Simulation summary

Sr-terminated orthorhombic perovskite-type SrZrO3 (010)/Cr (110) interface by r2SCAN+rVV10 with HSE06 band edges → Schottky barrier height for electrons 1.35 eV
P63/mmc PtSn(10-11) on P4/nmm BaHI(001) by r2SCAN+rVV10 with HSE06 band edges (remark: this method failed a lab check: a barrier's change between two metals on one substrate) → Schottky barrier height for electrons 1.68 eV, Schottky barrier height for holes 1.81 eV
α-Ti3SiC2 (0001) on a monoclinic Nb2O5 (100) substrate by r2SCAN+rVV10 with HSE06 band edges (remark: this method failed a lab check: a barrier's change between two metals on one substrate) → Schottky barrier height for electrons 0.32 eV, Schottky barrier height for holes 3.79 eV
interface between HfSi and Si (001), with B segregated at the interface by r2SCAN with HSE06 band edges (remark: this method failed its lab check) → Schottky barrier height for electrons 0.58 eV, Schottky barrier height for holes 0.54 eV